[r2SCAN+rVV10] CaMgSb2 [Pnma]: net magnetic moment = 0.00 μB per atom